First-principles data

KSb4O6I (P6/mmm) | r²SCAN | average net Bader charge per K atom 0.92 e | average net Bader charge per Sb atom 1.83 e | average net Bader charge per O atom -1.26 e | average net Bader charge per I atom -0.69 e
Na$_2$ZrMo$_3$O$_{12}$ (C2/c, monoclinic) | r²SCAN | average net Bader charge per Na atom 0.91 e | average net Bader charge per Zr atom 2.74 e | average net Bader charge per Mo atom 2.76 e | average net Bader charge per O atom -1.07 e
InCrI6 (C2) | r2SCAN+U+rVV10 | average net Bader charge per In atom 1.22 e | average net Bader charge per Cr atom 1.26 e | average net Bader charge per I atom -0.41 e
Hf$_3$Ti$_2$Ga$_3$ (P6$_3$/mcm, hexagonal) | r²SCAN | average net Bader charge per Hf atom 1.08 e | average net Bader charge per Ti atom 1.09 e | average net Bader charge per Ga atom -1.80 e
Cs$_2$Pt(CN)$_4$Br$_2$ (C2/c, monoclinic) | r²SCAN | average net Bader charge per Cs atom 0.91 e | average net Bader charge per Pt atom 0.92 e | average net Bader charge per C atom 0.87 e | average net Bader charge per N atom -1.39 e | average net Bader charge per Br atom -0.33 e
V$_2$WMo (P4/mmm, tetragonal) | r²SCAN | average net Bader charge per V atom 0.69 e | average net Bader charge per W atom -0.79 e | average net Bader charge per Mo atom -0.59 e
LaAu$_2$AlSi (P4/nmm, tetragonal) | r²SCAN | average net Bader charge per La atom 1.62 e | average net Bader charge per Au atom -1.76 e | average net Bader charge per Al atom 1.65 e | average net Bader charge per Si atom 0.25 e
Ti$_3$Bi (Cmcm, orthorhombic) | r²SCAN | average net Bader charge per Ti atom 0.51 e | average net Bader charge per Bi atom -1.54 e